Task: estimate the RPBE//rev-vdW-DF2 result for adsorbed AlCl on the Al/Ru-terminated (110) surface of RuAl (surface cell area 1.01 nm²) (remark: not checked against measurements).
Answer: mean adsorption energy per adsorbate (negative if bound) (1.0 per nm²) -2.63 eV, mean adsorption energy per adsorbate (negative if bound) (7.9 per nm²) -2.86 eV, mean adsorption energy per adsorbate (negative if bound) (8.9 per nm²) -2.70 eV, mean adsorption energy per adsorbate (negative if bound) (9.9 per nm²) -2.54 eV, mean adsorption energy per adsorbate (negative if bound) (10.9 per nm²) -2.25 eV and mean adsorption energy per adsorbate (negative if bound) (11.8 per nm²) -2.00 eV

Q: What does RPBE give for diffusion of the interstitial B along the Σ5 (310)[001] symmetric tilt grain boundary in θ-CuAl2 (remark: not checked against measurements; a path might leave an antisite behind; some host atoms leave their sites in the lowest form)?
A: The migration barrier (along [1-30]) is 1.37 eV, the migration barrier in the easiest direction minus the bulk's is 0.28 eV and the migration barrier in the easiest direction minus the bulk's, plus the segregation energy is 0.02 eV.

Q: What does r2SCAN give for an O atom (bonded to 3 In and 1 Zn; 3.94 Å from the defect) at an O vacancy holding one H (charge -1; as H on metal; the missing O was bonded to 1 In and 2 Zn; nearest metals Zn at 1.7 Å, Zn at 1.9 Å, In at 2.1 Å, Zn at 3.3 Å and Zn at 3.5 Å) in amorphous indium-zinc oxide (1:1 In:Zn) (remark: not checked against measurements; a learned potential made the glass; it may ionize in a larger cell; metals trap two of the electrons, and in HSE06 such forms are almost never as stable as charge +1; without the cell's charged background, about 0.2 eV higher per unit of positive charge; with the core hole its sign may differ)?
A: The initial-state O 1s binding-energy shift (relative to its element's mean in the defect-free film) is -0.03 eV and the initial-state O 1s binding-energy shift (relative to the same atom without the defect) is 0.05 eV.

Task: estimate the ωB97M-V/SMD//B3LYP-D4 with no outer waters result for [Te(HO<sub>2</sub>)<sub>2</sub>(OH)<sub>2</sub>(H<sub>2</sub>O)] dissolved in water (distorted square pyramidal, singlet, ligand bound by 2 O, protonated at O ×2; ligand, in any protonation state: peroxide).
Answer: HOMO energy -9.467 eV, LUMO energy (may be a diffuse state) 0.415 eV, continuum solvation energy -130.8 kJ/mol and dipole moment 6.91 D

Q: What does RPBE//rev-vdW-DF2 give for Cu(CH3NC(CH3)NCH2) adsorbed on Al/Cu-terminated η2-CuAl(001) (axes b < c < a) (remark: the same calculation in rev-vdW-DF2 missed its lab check)?
A: The formation energy (against Cu(s), CH4(g), NH3(g) and H2(g)) is 5.13 eV.

Task: estimate the DD-PBE0 on HSE06 geometries result for a complex of an aluminum-on-silicon substitution and an aluminum-on-silicon substitution (AlSi–AlSi) in zircon (ZrSiO<sub>4</sub>) (charge -1, spin 1/2, about Cs symmetry, nucleus: Si with 4 O at 1.62 to 1.63 Å, 3.55 Å from the atom with the most spin, mean of 2 alike) (remark: this charge is never the stable one; the isotropic part lacks core polarization).
Answer: isotropic ²⁹Si hyperfine coupling a 1.02 MHz and axial ²⁹Si hyperfine coupling b (A∥ = a + 2b) -0.31 MHz

Task: estimate the HSE06 (partly with r2SCAN force constants) + T-matrix and Boltzmann transport result for As on Mg's site in MgO in Fm-3m (neutral, 1 unpaired electron, 1e20 defects/cm³) (remark: the same calculation in r2SCAN missed its lab check; leaves out scattering by the defect's spin or reorientation).
Answer: mean phonon-defect scattering rate from the mass change alone (2 THz) 0.51 ns⁻¹, mean phonon-defect scattering rate from the mass change alone (3 THz) 4.1 ns⁻¹, mean phonon-defect scattering rate from the mass change alone (4 THz) 29 ns⁻¹, mean phonon-defect scattering rate from the mass change alone (6 THz) 160 ns⁻¹, mean phonon-defect scattering rate from the mass change alone (8 THz) 34 ns⁻¹ and mean phonon-defect scattering rate from the mass change alone (12 THz) 20 ns⁻¹

Q: What does PBEsol ΔSCF on r2SCAN+rVV10 geometries give for a C atom (in C3H8O2Ti; bonded to 3 H and C; one of 2 alike) of the adsorbed product of the step (O)2Ti(OiPr)2* + H2O → (O)2Ti(OH)(OiPr)* + iPrOH (earlier: Ti(OiPr)4 binds at O-H and loses OiPr as iPrOH, then the grafted group loses OiPr as iPrOH to another O-H) on hydroxylated anatase TiO2(001), with 4.7 terminal OH per nm² (coverage 0.78 per nm²) (remark: its lab check passed, but had no case like this; the real surface's full reconstruction is left out; the product may have lower forms)?
A: The core-level C 1s binding energy (from the vacuum level of the adsorbate-free surface, calibrated to one measured line) is 289.80 eV.

Q: What does rev-vdW-DF2 on r2SCAN+rVV10 geometries give for one CO2 molecule in glassy As<sub>2</sub>Se<sub>3</sub> (bottleneck of one cell, d(center–nearest atom) = 1.62 Å in the unperturbed host, guest–host d<sub>min</sub> = 3.04 Å for O···Se) (remark: not checked against measurements; a learned potential made the glass)?
A: The barrier to permeation (highest point of the easiest path through the glass, relative to the free gas) is 0.30 eV and the barrier to diffusion (highest point of the easiest path through the glass, relative to the lowest site) is 0.66 eV.

Q: What does rev-vdW-DF2//r2SCAN+rVV10 give for SOCl<sub>2</sub> on the fully Si–H terminated Si(111) surface (coverage 0.87 per nm², reacted: split into SOCl (on Si) and Cl (on Si), 1 S-Cl bond opened) (remark: not checked against measurements; other products may be lower)?
A: The reactive adsorption energy from the gas (negative if exothermic) is -0.74 eV.

Task: estimate the r2SCAN on r2SCAN+rVV10 geometries result for an F atom (in CF2; bonded to C; one of 2 alike) of reacted CF4 (split into CF2 (on N) and 2 × F (on Si)) on β-Si<sub>3</sub>N<sub>4</sub> (0001) surface without adsorbates (adsorbate coverage of 0.67 per nm²) (remark: the surface is metastable, as it has a lower form; other products may be lower).
Answer: Bader charge of F (ground state) -0.65 e, Bader charge of F (with the core hole, counting its charge) 0.08 e and adsorbate's gain of Bader electrons with the core hole (which overstates the charge transfer) 0.41

Q: What does optB88-vdW//rev-vdW-DF2 give for the loss of one Br atom from adsorbed MoO<sub>2</sub>Br<sub>2</sub> to the Mo(321) surface, leaving MoO<sub>2</sub>Br* and Br*, at a boron precoverage of 16.2 atoms per nm² (surface cell area 1.11 nm²) (remark: the same calculation in rev-vdW-DF2 missed its lab check on clean surfaces' barriers; it may split as it lands; the search may have missed a lower arrangement of the layer)?
A: The activation barrier from the adsorbed reactant is 0.38 eV.

Task: estimate the ωB97M-V//r2SCAN+rVV10 result for the reaction Zr(C2H5)* + 3 F* → Zr vacancy + ZrF3(C2H5)(g) at a top Zr atom (originally bonded to 6 F; already out on the surface, 6.4 Å from its lattice site) on fluorinated m-ZrO<sub>2</sub>(-111) with 18.0 F/nm² (rebuilt surface geometry, in-plane cell area 1.33 nm²) (remark: not checked against measurements; includes a rearrangement of the surface; the surface has many rebuilt forms, and lower ones may exist; the surface is metastable, as it has a lower form).
Answer: desorption energy of the etch product 2.68 eV

Q: What does binary-encounter-Bethe (BEB) theory on G0W0 levels//ωB97X-D3(BJ) give for gaseous RuBr4 (name: ruthenium tetrabromide) (remark: not checked against measurements)?
A: The total electron-impact ionization cross section at 10 eV is 0.186 Å², the total electron-impact ionization cross section at 12 eV is 1.33 Å², the total electron-impact ionization cross section at 15 eV is 5.11 Å², the total electron-impact ionization cross section at 20 eV is 10.8 Å², the total electron-impact ionization cross section at 30 eV is 17.6 Å² and the total electron-impact ionization cross section at 50 eV is 22.1 Å².

Q: What does HSE06 (partly with r2SCAN force constants) + T-matrix and Boltzmann transport give for a silicon-on-tellurium substitution (SiTe) in cubic zinc telluride (q = -2, defect density 1×10²⁰ cm⁻³, RTA at 300 K, without phonon-carrier scattering) (remark: the same calculation in r2SCAN missed its lab check on dopants that give free carriers; the defect's scattering is probably a little low; the change in the bonds probably reaches beyond the atoms calculated)?
A: The phonon frequency (below which 50% of the heat is carried) is 0.90 THz and the phonon mean free path (below which 50% of the heat is carried) is 440 nm.

Task: estimate the r2SCAN result for an O atom (bonded to 3 Ga; 3.85 Å from the defect) at interstitial H (charge -1; as a hydroxyl; nearest metals Ga at 2.3 Å, Ga at 2.6 Å, Ga at 2.7 Å, Zn at 3.0 Å and Ga at 3.2 Å) in amorphous gallium-zinc oxide (5:1 Ga:Zn) (remark: such values missed their lab check; a learned potential made the glass; metals trap two of the electrons; includes a lasting rearrangement of the glass).
Answer: quadrupole coupling C_Q of ¹⁷O 5.29 MHz and field-gradient asymmetry η 0.58